EAM (force field) predicts that PtPd3CoFe5 (space group Pmm2) has a bulk modulus of 171 GPa.
DFT-PBEsol predicts that Pt2YMgSi2 (space group P-3m1) has a bulk modulus of 134 GPa.
CHGNet 0.3.0 (machine-learned potential) gives K3NaH4 (space group Pm-3m) a bulk modulus of 13 GPa.
DFT-PBEsol predicts that NiPt2Y3 (space group P21/m) has a bulk modulus of 101 GPa.
MACE-MPA-0 (machine-learned potential) gives Ag2Co2TeO6 (space group C2/m) a bulk modulus of 67 GPa.
DFT-PBEsol predicts that ScYSb (space group P4/nmm) has a bulk modulus of 76 GPa.
DFT-PBEsol gives Ba4SbS2 (space group Cmcm) a bulk modulus of 33 GPa.
r²SCAN+D3(BJ) gives SnZrHfS2Te3Se (space group Cm) a bulk modulus of 25 GPa.
DFT-r2SCAN predicts that PtCs2I2Br2 (space group Pmm2) has a bulk modulus of 9 GPa.
PET-OMat-S (machine-learned potential) predicts that Ca4Cs4AsPSb2 (space group I4mm) has a bulk modulus of 17 GPa.
DFT-r2SCAN gives Ta2CoAl3 (space group P63/mmc) a bulk modulus of 187 GPa.
PBEsol+D3 predicts that ordered Cs0.5Li0.5Br (space group Immm) has a bulk modulus of 16 GPa.
DFT-HSE06 gives PtTi2Ge2 (space group P4/mbm) a bulk modulus of 169 GPa.
DFT-PBEsol gives Cu4Ge (space group I4/m) a bulk modulus of 153 GPa.
DFT-HSE06 predicts that LiBC (space group P-6m2) has a bulk modulus of 161 GPa.
EAM (force field) predicts that Cu2Pd5AgFe (space group Fmm2) has a bulk modulus of 162 GPa.
PET-OMAD-S (machine-learned potential) predicts that Al2B4As3PSb2 (space group Cm) has a bulk modulus of 93 GPa.
MACE-MPA-0 (machine-learned potential) predicts that MoPt5 (space group Cmmm) has a bulk modulus of 262 GPa.
DFT-PBEsol predicts that In2Ni2Rh4BC (space group I4/mmm) has a bulk modulus of 219 GPa.
PET-OMat-S (machine-learned potential) gives AlW4Ta5 (space group P4/mmm) a bulk modulus of 217 GPa.
PET-OMat-S (machine-learned potential) predicts that B10N8AsP (space group C222) has a bulk modulus of 285 GPa.
DFT-PBEsol predicts that Ni2CuAl4 (space group R-3m) has a bulk modulus of 138 GPa.
DFT-PBEsol predicts that BaCuO2 (space group P4/mmm) has a bulk modulus of 113 GPa. Experimentally, BaCuO2 (Im-3m) has a bulk modulus of 114 GPa.
DFT-PBEsol gives K2AlF6 (space group P-3m1) a bulk modulus of 29 GPa.